monoclinic HfO2, oxygen-site vacancy (V_O), on the O site with 4 Hf neighbours at a mean 2.20 Å, net spin 0 μB at charge 0 and 1 μB at charge -1 by HISS (remark: the host also self-traps holes; such values missed their lab check) => vertical photoluminescence energy for hole capture at charge -1 5.20 eV
beta-N4Si3, silicon-site gold (Au_Si), net spin 0 μB at charge -1 and 1 μB at charge -2, in a metastable form at charge -2 by r2SCAN (remark: the spin is unsure; such energies were too low in their lab check) => vertical PL energy, conduction band electron captured by the defect at q = -1 2.46 eV, vertical defect-to-conduction-band transition energy, initial charge -2 3.57 eV, vertical photoluminescence energy for hole capture at charge -2 1.42 eV, E_abs for hole photoemission to the valence band from q = -1 (vertical) 2.53 eV